Q: What does DFT-PBEsol give for Si diffusion along the Σ13 (510)[001] symmetric tilt grain boundary in fcc Al (remark: the same calculation in r2SCAN missed its lab check)?
A: The energy barrier for migration along [001] of the pair formed by Si on an Al site and an Al vacancy is 0.43 eV and the energy barrier for migration along [1-50] of the pair formed by Si on an Al site and an Al vacancy is 1.16 eV.